The point defect Fe<sub>Ge</sub>[0] (site 2 of 3) in Fe<sub>6</sub>ZrGe<sub>6</sub> (space group P6/mmm, No. 191) (39-site supercell, all Δμ = 0 relative to the elemental phases) was studied in GGA-PBEsol (remark: not the ground state), where its energy of formation equals 0.96 eV.
Within HSE, a neutral W vacancy (next to 3 S and 3 Se) in W3MoS6Se2 (space group P-6m2) (36-atom cell, from the pure elements) (remark: doubtful: it includes the strain energy of another functional's geometry) is found to have an energy of formation of 6.23 eV.
Within r2SCAN+D3(BJ)-ATM, the point defect I<sub>As</sub>[0] in Cd<sub>4</sub>AsSe<sub>2</sub>I (space group I-42m, No. 121) (32-site supercell, all Δμ = 0 relative to the elemental phases) (remark: doubtful: it includes the strain energy of another functional's geometry) is found to have an energy of formation of 1.40 eV.
Within GGA-PBEsol, the point defect V<sub>O</sub>[0] in ScLiC<sub>2</sub>O<sub>6</sub> (space group R-3, No. 148) (30-site supercell, all Δμ = 0 relative to the elemental phases) is found to have an energy of formation of 4.78 eV.